First-principles data

formula; symmetry; case; theory; remark; result; observed
InVSe4; Pmn2_1; (001) plane strained biaxially by -0.8%; PBE+D3(BJ); -; atomic volume 21.8 Å^3/atom; -
W3MoO12; I4mm; -; PBEsol; -; formation enthalpy -2.15 eV atom⁻¹; -
Nb2S3Se; P-3m1; P-3m1 ordered phase, 20% dissimilar pairs; PBE+D3(BJ); -; atomic volume 19.3 Å^3/atom; -
CdMg7; P-6m2; -; RPBE; -; incompressibility 36 GPa; -
R-phase bismuth ferrite; -; -0.8% strain applied along the [0001] axis; PBE; not the ground state; "N(E) within ~0.2 eV of EF 0.605 states/eV per atom; DOS spin polarization near EF -56.26 %; largest local magnetic moment (spin contribution) 3.019 μB"; unstrained BiFeO3 (perovskite, R3c): ordered moment = 3.7 μB (for Fe, neutron diffraction)
YTaBr7Cl; P1; (100) biaxial strain, ε∥ = +2.4%, ε⊥ = 0; PBE+D3(BJ); -; "E_strain 2.034 meV/atom; average of the two in-plane principal stresses (tension taken as positive) 0.503 GPa"; -
IrPt2Ni5Si8; Pm; -; AM05; -; N(E) within ~0.4 eV of EF 0.263 states/eV per atom; -
η-Hf3N2; -; (0001) biaxial strain, ε∥ = +2%, ε⊥ = 0; r2SCAN+rVV10; -; N(E) within ~0.2 eV of EF 0.251 states/eV per atom; -
Zr4Ti3N7; C2/m; -; MACE-MPA-0 (machine-learned potential); -; atomic volume 11.2 Å^3/atom; -
W2RuIrO8; Cmm2; -; r²SCAN; -; atomic volume 11.1 Å^3/atom; -
WMoS3Te; P3m1; -; HSE06; -; calculated minimum direct band gap 1.132 eV; -
gamma-CuBr; F-43m; -; PBEsol; doubtful; incompressibility 60 GPa; bulk modulus = 39 GPa (zincblende)
Ta3Co8Al; C2/m; -; EAM (force field); without LO-TO splitting; ω_max(Γ) 371 cm^-1; -
WMoP2I2; Pmc2_1; -; LDA; -; N(E) within ~0.4 eV of EF 0.596 states/eV per atom; -
Mo2SeTe3; Pm; (001) plane strained biaxially by +1%; r2SCAN+D3(BJ); -; atomic volume 24.6 Å^3/atom; -
CdPb3TeSe3; Cm; -; MACE-MPA-0 (machine-learned potential); doubtful; "arithmetic mean of the Voigt and Reuss shear moduli 13.84 GPa; Hill Young's modulus EH 35.24 GPa; Poisson's ratio (Voigt–Reuss–Hill average) 0.273; polycrystalline P-wave velocity 2.468 km s⁻¹; transverse sound velocity vt of the polycrystalline aggregate 1.378 km s⁻¹; Debye temperature ΘD from the average sound velocity 145.0 K"; -
Li2ZnTiH8; P-1; -; PBEsol; doubtful; me* 1.44 m_0; -
hcp copper; -; P-3m1 starting geometry; EAM (force field); -; structural energy difference ΔE relative to the hcp phase 0.00 meV/atom; -
InAlN2; P3m1; -; PBEsol; -; atomic volume 12.9 Å^3/atom; -
Ga5AlN6; Cm; -; PBE; -; me* 0.18 m_0; -
indium monosulfide; -; two-dimensional crystal; LDA; -; electron affinity 4.67 eV; -
AlB3N4; Imm2; -; PET-MAD-S 1.6 (machine-learned potential); doubtful: it includes the strain energy of another functional's geometry; formation enthalpy -0.99 eV atom⁻¹; -
WMoN2; P6_3/mmc; -; optB88-vdW; -; N(E) within ~0.4 eV of EF 0.388 states/eV per atom; -
wurtzite cadmium sulphide; P6_3mc; -; PBEsol; -; "lattice parameter a 4.124 Å; unit-cell edge length c 6.710 Å; density 4.855 g/cc; average nearest-neighbor distance 2.521 Å; minimum distance from Cd to any other atom 2.521 Å"; a = 4.135 Å (300 K), density = 4.8 g/cm³ (greenockite, specific gravity of mineral)
SnPbSe2; R-3m; -2.4% biaxial strain in the (10-10) plane; PET-MAD-S 1.6 (machine-learned potential); without LO-TO splitting; ω_max(Γ) 140 cm^-1; -
Mo3Al; Immm; -; LDA; -; "N(E) within ~0.2 eV of EF 0.719 states/eV per atom; average Fermi velocity 3.935 10⁵ m/s"; -
Na4TeO5; P-1; external pressure of 4 GPa; PBE; -; "longest O–neighbour distance in the first coordination sphere 2.100 Å; volumetric strain -5.979 %"; -
CdCO; I2_12_12_1; (001) plane strained biaxially by +3%; PBE; -; "E_strain 2.586 meV/atom; average of the two in-plane principal stresses (tension taken as positive) 0.760 GPa"; -
NaCl-type sodium bromide; -; -; GLLB-SC; -; calculated minimum direct band gap 7.884 eV; band gap = 7.5 eV (rock-salt, approximate)
Zr5TaC4; P3m1; -; PBE; -; formation enthalpy -0.68 eV atom⁻¹; -
ScAlN2; I-42d; -; PBEsol; -; atomic volume 12.2 Å^3/atom; -
InGaO3; P6_3/mmc; -; PBEsol; -; lowest zone-center optical phonon frequency (negative if imaginary) 83.62 cm^-1; -